Computed values

Se2O (C2, #5)
functional: DFT-LDA
CBM effective mass: 0.50 m_e

beta-Si3N4 (P63/m)
functional: DFT (PBEsol)
CBM effective mass: 0.49 m_e
expt.: Si3N4 (amorphous): electron mass = 0.5 m_e (film, approximate value)

CsAlSe3 (Cc)
functional: DFT (PBEsol)
remark: doubtful
CBM effective mass: 1.20 m_e

Al7P6Sb (Cm), at 1 GPa
functional: DFT (PBEsol)
remark: doubtful
CBM effective mass: 0.32 m_e

CdI2-type NiO2, ε_[1-100] = +1.6%, uniaxial
functional: r²SCAN+D3(BJ)
remark: doubtful
CBM effective mass: 0.84 m_e

C15H15N3O2 (P-1, #2), 4 GPa
functional: HISS
CBM effective mass: 1.77 m_e

GaMn2AgSe4 (I-42m, #121)
functional: r2SCAN meta-GGA
remark: not the ground state
CBM effective mass: 0.10 m_e

Y4Ag4Se3STe4 (Pm), +1.8% shear strain between [001] and [010]
functional: r²SCAN+D3(BJ)-ATM
remark: doubtful
CBM effective mass: 0.56 m_e

C6Al2Cl10N2S4 (P-1, #2), 1.5 GPa
functional: HSE06+D3
remark: doubtful
CBM effective mass: 2.20 m_e

C4H21NO6 (P21/m, #11), 1 GPa
functional: TASK
CBM effective mass: 0.89 m_e

Bi2HgO4 (C2/m, #12)
functional: HSE06 hybrid DFT
remark: doubtful
CBM effective mass: 0.89 m_e

K2TeI6 (R-3, #148)
functional: HSE12s
CBM effective mass: 0.51 m_e

He (Im-3m, #229)
functional: LDA+SOC
CBM effective mass: 1.25 m_e

AsCl3 (P21/c), at 8 GPa
functional: GLLB-SC
remark: doubtful
CBM effective mass: 1.33 m_e

Lu2Te3 (R-3m, #166)
functional: rev-vdW-DF2
CBM effective mass: 0.34 m_e

Cd3Pb3SSe5 (P3m1, #156)
functional: DFT (PBEsol)
CBM effective mass: 0.21 m_e

Rb3KCu2As2 (Pm)
functional: r2SCAN meta-GGA
CBM effective mass: 0.33 m_e

ZnCaSrP2 (Cmc21, #36)
functional: GLLB-SC
CBM effective mass: 0.35 m_e

Ga2In2P3As (Pm, #6), (001) biaxial strain, ε∥ = +1.5%, ε⊥ = 0
functional: r²SCAN+rVV10
CBM effective mass: 0.08 m_e

Sn3Si3N8 (Pm, #6)
functional: r2SCAN meta-GGA
CBM effective mass: 0.31 m_e

Ge4SSe2Te (Pm)
functional: rev-vdW-DF2
CBM effective mass: 0.27 m_e

C10H5ClO3 (P-1), at 2 GPa
functional: r²SCAN+D3(BJ)
CBM effective mass: 3.77 m_e

CaBi2HfO6 (P-6m2)
functional: r2SCAN meta-GGA
CBM effective mass: 0.68 m_e

beta-GaS (P63/mmc), -0.75% uniaxial strain along [11-20]
functional: HSE06+D3
CBM effective mass: 0.50 m_e

ZrCuLa3S7 (P63, #173)
functional: r²SCAN+SOC
CBM effective mass: 0.77 m_e

TaLiS3 (Pnma, #62), (010)-plane biaxial strain: +1%
functional: DFT (PBEsol)
CBM effective mass: 0.56 m_e

monoclinic NbAlO4 (C2/m, #12), ε_[010] = -0.8%, uniaxial
functional: AM05
remark: doubtful
CBM effective mass: 1.27 m_e

ZnLi2GeS2Se2 (Fmm2, #42)
functional: DFT-LDA
remark: doubtful
CBM effective mass: 0.20 m_e

Pb2CdSeO6 (Fm-3m)
functional: r2SCAN meta-GGA
CBM effective mass: 0.34 m_e

TiCl2 (Fmm2, #42), (010) biaxial strain, ε∥ = +1%, ε⊥ = 0
functional: r²SCAN+rVV10
remark: doubtful
CBM effective mass: 1.25 m_e

HfCdO3 (R-3, #148), fixed CaHfO3 cell
functional: HLE17
CBM effective mass: 0.52 m_e

C10H4Cl2N4Se4 (P21/c, #14), fixed C10H4Cl2N4S4 cell
functional: DFT-LDA
CBM effective mass: 0.79 m_e